## F-43m phase of SiGe with Be-for-Ge substitution at 6.25% of the Ge positions (doping level 1.5×10²¹ cm⁻³), ordered alloy phase, periodic dopants in the neutral charge state, undoped r2SCAN lattice vectors, spin-orbit effects omitted
HSE06 on r2SCAN geometries results
remark: this method missed its lab check
computed ΔEg (undoped host, same hole density, jellium background): 0.004 eV
hole effective mass from the plasma frequency (undoped host in jellium, same p): 0.387 mₑ
unscreened intraband plasma energy ħω_p of the undoped host cell charged with an equal number of holes in jellium: 3.23 eV

## SiGe (F-43m) at a substitutional V doping level of 7.3×10²⁰ cm⁻³ (Ge-site dopant fraction x = 3.12%), ordered alloy phase, periodic dopants in the neutral charge state, undoped r2SCAN lattice vectors, spin-orbit effects omitted
HSE06 on r2SCAN geometries results
remark: this method missed its lab check
computed ΔEg (undoped host, same hole density, jellium background): -0.006 eV
hole effective mass from the plasma frequency (undoped host in jellium, same p): 0.321 mₑ
unscreened intraband plasma energy ħω_p of the undoped host cell charged with an equal number of holes in jellium: 1.77 eV

## AlSb (F-43m) at a substitutional C doping level of 2.7×10²⁰ cm⁻³ (Sb-site dopant fraction x = 1.56%), periodic doping, neutral charge state, lattice vectors held at pristine r2SCAN+rVV10 values, SOC off
r²SCAN results
remark: the same calculation in HSE06 missed its lab check
computed ΔEg (undoped host, same hole density, jellium background): 0.009 eV
hole effective mass from the plasma frequency (undoped host in jellium, same p): 0.401 mₑ
unscreened intraband plasma energy ħω_p of the undoped host cell charged with an equal number of holes in jellium: 0.959 eV

## Zn2SnO4 (P4122) with F on 3.12% of the O sites (1.5×10²¹ cm⁻³), periodic array of neutral dopants, site beside 3 Zn and 1 Sn, at the undoped r2SCAN lattice, site symmetry 1, no spin-orbit coupling
HSE06 on r2SCAN geometries results
remark: this method missed its lab check; another form is close in energy, and other methods may prefer it
computed electron-induced band gap change in the pristine host (jellium model, equal carrier density): -0.165 eV
upward shift of the absorption onset energy (pristine host, same electron density, uniform neutralising background): 1.274 eV
optical mass m_opt with the donors replaced by host atoms and jellium at the same free-electron count: 0.440 mₑ
unscreened ωp of the jellium-compensated pristine host at equal electron concentration: 2.20 eV

## rutile GeO2:Cl (P42/mnm) with Cl_O on 3.12% of O sites, 2.2×10²¹ cm⁻³, neutral dopants on a regular lattice, r2SCAN cell of the dopant-free crystal, SOC off
r²SCAN results
remark: the same calculation in HSE06 missed its lab check
computed electron-induced band gap change in the pristine host (jellium model, equal carrier density): 0.002 eV
upward shift of the absorption onset energy (pristine host, same electron density, uniform neutralising background): 1.876 eV
optical mass m_opt with the donors replaced by host atoms and jellium at the same free-electron count: 0.556 mₑ
unscreened ωp of the jellium-compensated pristine host at equal electron concentration: 2.36 eV

## Mg-doped GaAlAs2 (P-4m2, 6.25% of Ga sites substituted, 6.8×10²⁰ cm⁻³), ordered alloy phase, periodic dopants in the neutral charge state, undoped r2SCAN lattice vectors, spin-orbit effects omitted
HSE06 on r2SCAN geometries results
remark: this method missed its lab check
computed ΔEg (undoped host, same hole density, jellium background): -0.014 eV
increase in the absorption threshold energy on adding the same number of holes to the undoped host in jellium: 0.247 eV
hole effective mass from the plasma frequency (undoped host in jellium, same p): 0.468 mₑ
unscreened intraband plasma energy ħω_p of the undoped host cell charged with an equal number of holes in jellium: 1.42 eV

## InAlP2 (P-4m2) with Si on 3.12% of the In sites (3.4×10²⁰ cm⁻³), ordered alloy, periodic array of neutral dopants, at the undoped r2SCAN lattice, no spin-orbit coupling
r²SCAN results
remark: the same calculation in HSE06 missed its lab check
computed electron-induced band gap change in the pristine host (jellium model, equal carrier density): -0.005 eV

## ZnTe (F-43m) at a substitutional N doping level of 2.8×10²⁰ cm⁻³ (Te-site dopant fraction x = 1.56%), periodic doping, neutral charge state, lattice vectors held at pristine r2SCAN+rVV10 values, SOC off
TASK on r2SCAN geometries results
remark: the same calculation in HSE06 missed its lab check
computed ΔEg (undoped host, same hole density, jellium background): 0.000 eV
increase in the absorption threshold energy on adding the same number of holes to the undoped host in jellium: 0.199 eV
hole effective mass from the plasma frequency (undoped host in jellium, same p): 0.508 mₑ
unscreened intraband plasma energy ħω_p of the undoped host cell charged with an equal number of holes in jellium: 0.869 eV

## 2H-MoS2 (P63/mmc) with V on 3.12% of the Mo sites (5.8×10²⁰ cm⁻³), bulk layered crystal, periodic array of neutral dopants, at the undoped r2SCAN+rVV10 lattice, no spin-orbit coupling
r2SCAN on r2SCAN+rVV10 geometries results
remark: the same calculation in HSE06 missed its lab check
computed ΔEg (undoped host, same hole density, jellium background): 0.007 eV
hole effective mass from the plasma frequency (undoped host in jellium, same p): 0.848 mₑ
unscreened intraband plasma energy ħω_p of the undoped host cell charged with an equal number of holes in jellium: 0.968 eV

## InGaZnO4:Sb (R3m) at a doping concentration of 4.9×10²⁰ cm⁻³ (4% of Zn replaced), Ga and Zn on separate crystal planes, periodically arranged neutral dopants, cell fixed to the undoped r2SCAN one, site point group m, spin-orbit interaction omitted
r²SCAN results
remark: the same calculation in HSE06 missed its lab check
computed electron-induced band gap change in the pristine host (jellium model, equal carrier density): -0.001 eV
upward shift of the absorption onset energy (pristine host, same electron density, uniform neutralising background): 0.795 eV
optical mass m_opt with the donors replaced by host atoms and jellium at the same free-electron count: 0.354 mₑ
unscreened ωp of the jellium-compensated pristine host at equal electron concentration: 1.38 eV

## ZnO (P63mc) with P on 1.39% of the Zn sites (5.9×10²⁰ cm⁻³), periodic array of neutral dopants, at the undoped r2SCAN lattice, site symmetry 3m, no spin-orbit coupling
r²SCAN results
remark: the same calculation in HSE06 missed its lab check
computed electron-induced band gap change in the pristine host (jellium model, equal carrier density): -0.037 eV
upward shift of the absorption onset energy (pristine host, same electron density, uniform neutralising background): 1.621 eV
optical mass m_opt with the donors replaced by host atoms and jellium at the same free-electron count: 0.522 mₑ
unscreened ωp of the jellium-compensated pristine host at equal electron concentration: 2.16 eV

## I-substituted cubic ZnS (F-43m) ([I] = 1.6×10²¹ cm⁻³, 6.25% of S sites), neutral dopants on a regular lattice, r2SCAN cell of the dopant-free crystal, SOC off
r²SCAN results
remark: the same calculation in HSE06 missed its lab check
computed electron-induced band gap change in the pristine host (jellium model, equal carrier density): -0.031 eV

## crystalline germanium (Fd-3m) doped to 1.4×10²¹ cm⁻³ with substitutional vanadium (3.12 atomic percent), periodic charge-neutral doping, pristine r2SCAN lattice constants, SOC not included, using the L-valley conduction band edge
LAK on r2SCAN geometries results
remark: the same calculation in HSE06 missed its lab check
computed ΔEg (undoped host, same hole density, jellium background): 0.007 eV
increase in the absorption threshold energy on adding the same number of holes to the undoped host in jellium: 0.860 eV
hole effective mass from the plasma frequency (undoped host in jellium, same p): 0.329 mₑ
unscreened intraband plasma energy ħω_p of the undoped host cell charged with an equal number of holes in jellium: 2.39 eV

## F-43m phase of BAs with Ge-for-B substitution at 6.25% of the B positions (doping level 2.3×10²¹ cm⁻³), neutral dopants on a regular lattice, r2SCAN cell of the dopant-free crystal, SOC off
HSE06 on r2SCAN geometries results
remark: this method missed its lab check
computed electron-induced band gap change in the pristine host (jellium model, equal carrier density): -0.066 eV
optical mass m_opt with the donors replaced by host atoms and jellium at the same free-electron count: 0.386 mₑ
unscreened ωp of the jellium-compensated pristine host at equal electron concentration: 2.86 eV

## Be-doped GaAlAs2 (P-4m2, 6.25% of Ga sites substituted, 6.8×10²⁰ cm⁻³), ordered alloy phase, periodic dopants in the neutral charge state, undoped r2SCAN lattice vectors, spin-orbit effects omitted
TASK on r2SCAN geometries results
remark: the same calculation in HSE06 missed its lab check
computed ΔEg (undoped host, same hole density, jellium background): 0.015 eV
hole effective mass from the plasma frequency (undoped host in jellium, same p): 0.481 mₑ
unscreened intraband plasma energy ħω_p of the undoped host cell charged with an equal number of holes in jellium: 1.40 eV

## SnO2 (P42/mnm) doped on the O site at an atomic ratio I/(I+O) of 2.08% (1.1×10²¹ cm⁻³), periodic array of neutral dopants, undoped r2SCAN lattice, site symmetry m, no SOC
r²SCAN results
remark: the same calculation in HSE06 missed its lab check; another form is close in energy, and other methods may prefer it
computed electron-induced band gap change in the pristine host (jellium model, equal carrier density): -0.007 eV
upward shift of the absorption onset energy (pristine host, same electron density, uniform neutralising background): 1.483 eV
optical mass m_opt with the donors replaced by host atoms and jellium at the same free-electron count: 0.405 mₑ
unscreened ωp of the jellium-compensated pristine host at equal electron concentration: 1.98 eV